Simulation summary

With revPBE, we obtain for tetragonal silver lithium oxide (AgLiO) (No. 123) a mean density of states in a window of roughly ±0.2 eV centred on EF of 0.105 states/eV per atom.
With PW91, we obtain for monoclinic TaNb2CO2 (No. 8) a mean density of states in a window of roughly ±0.2 eV centred on EF of 0.511 states/eV per atom.
With PBE, we obtain for orthorhombic SrMnOTe (No. 63) a mean density of states in a window of roughly ±0.2 eV centred on EF of 0.293 states/eV per atom, a degree of spin polarisation around EF of -14.31 % and a maximum site-projected spin moment of 3.842 μ_B.
With r2SCAN, we obtain for titanium(III) nitride (TiN) (+1.5% uniaxial strain along [001]) a mean density of states in a window of roughly ±0.2 eV centred on EF of 0.393 states/eV per atom and an average Fermi velocity of 7.563 10⁵ m/s.
With WC, we obtain for HfRuSi (F-43m) a mean density of states in a window of roughly ±0.2 eV centred on EF of 1.273 states/eV per atom and an average Fermi velocity of 3.046 10⁵ m/s.
Calculations on hexagonal Fe2Pd intermetallic (No. 187) with PBEsol (remark: doubtful) yield a mean density of states in a window of roughly ±0.2 eV centred on EF of 1.096 states/eV per atom and a degree of spin polarisation around EF of -71.54 %.
With r2SCAN, we obtain for hexagonal GdHgPb intermetallic (No. 194) (remark: doubtful) a mean density of states in a window of roughly ±0.2 eV centred on EF of 0.395 states/eV per atom and a degree of spin polarisation around EF of -7.57 %.
With PBE, we obtain for TiTaRu2 (P4/mmm) (+0.5% uniaxial strain along [001]) a mean density of states in a window of roughly ±0.2 eV centred on EF of 0.833 states/eV per atom, an average Fermi velocity of 2.992 10⁵ m/s, an E_strained − E_unstrained of 0.061 meV atom⁻¹ and a uniaxial tensile stress (negative in compression) of 0.436 GPa.
Calculations on tetragonal bismuth vanadium tetraoxide (BiVO4) (No. 119) (at 5 GPa) with TPSS yield a mean density of states in a window of roughly ±0.2 eV centred on EF of 0.078 states/eV per atom.
Experiment gives unstrained Co (P63/mmc) an ordered moment of 1.72 μB (for Co, 0 K, neutron diffraction). Calculations on hcp cobalt metal (-0.8% biaxial strain in the (0001) plane) with PBEsol yield a mean density of states in a window of roughly ±0.2 eV centred on EF of 0.834 states/eV per atom, a degree of spin polarisation around EF of -63.65 %, a maximum site-projected spin moment of 1.649 μ_B, an E_strained − E_unstrained of 2.324 meV atom⁻¹ and a direction-averaged in-plane stress σip (positive for tension) of -4.368 GPa.
Calculations on hexagonal TaMoS2Se2 (No. 187) with PBE+D3(BJ) yield a mean density of states in a window of roughly ±0.2 eV centred on EF of 0.451 states/eV per atom.
With PBEsol, we obtain for AuGaNBr (R3m) a mean density of states in a window of roughly ±0.2 eV centred on EF of 0.366 states/eV per atom.
Calculations on Ni4GeSi3 (R3) with SCAN yield a mean density of states in a window of roughly ±0.2 eV centred on EF of 0.316 states/eV per atom.
With r2SCAN, we obtain for tetragonal thorium platinum germanide (ThPt2Ge2) (No. 129) (-1% biaxial strain in the (001) plane) a mean density of states in a window of roughly ±0.2 eV centred on EF of 0.361 states/eV per atom and a direction-averaged in-plane stress σip (positive for tension) of -1.475 GPa.
Calculations on fluorite-type CoSi2 (Fm-3m) (+2% biaxial strain in the (001) plane, other dimensions held) with PBE yield a mean density of states in a window of roughly ±0.2 eV centred on EF of 0.358 states/eV per atom and an average Fermi velocity of 7.232 10⁵ m/s.
Calculations on trigonal ordered ZrGe0.5Sn0.5 (No. 156) with r2SCAN yield a mean density of states in a window of roughly ±0.2 eV centred on EF of 0.664 states/eV per atom.
Calculations on orthorhombic NbWCN (No. 51) (-3% biaxial strain in the (001) plane) with PBEsol yield a mean density of states in a window of roughly ±0.2 eV centred on EF of 0.225 states/eV per atom, an E_strained − E_unstrained of 45.03 meV atom⁻¹ and a direction-averaged in-plane stress σip (positive for tension) of -24.07 GPa.
With SCAN, we obtain for orthorhombic iridium platinum silicide (IrPtSi2) (No. 31) (on the lattice of IrNiSi2) a mean density of states in a window of roughly ±0.2 eV centred on EF of 0.117 states/eV per atom.
Calculations on rhombohedral Pb5C2Ge2Sn (No. 160) with r2SCAN yield a mean density of states in a window of roughly ±0.2 eV centred on EF of 0.375 states/eV per atom.
With PBEsol, we obtain for rhombohedral sodium tin arsenide (NaSn2As2) (No. 166) (at 1 GPa) a mean density of states in a window of roughly ±0.2 eV centred on EF of 0.317 states/eV per atom.
Calculations on orthorhombic B4N3Sb (No. 25) with GFN1-xTB (tight binding) yield a mean density of states in a window of roughly ±0.2 eV centred on EF of 0.135 states/eV per atom.
With r2SCAN+rVV10, we obtain for rhombohedral MoAsI (No. 160) (-1% uniaxial strain along [1-100]) a mean density of states in a window of roughly ±0.2 eV centred on EF of 0.215 states/eV per atom and an average Fermi velocity of 3.473 10⁵ m/s.
With TPSS, we obtain for rhombohedral PtCu5Al2 intermetallic (No. 166) a mean density of states in a window of roughly ±0.2 eV centred on EF of 0.269 states/eV per atom.
With r2SCAN, we obtain for trigonal NbMo2CN2 (No. 156) (+3% shear strain between [0001] and [11-20]) a mean density of states in a window of roughly ±0.2 eV centred on EF of 0.317 states/eV per atom.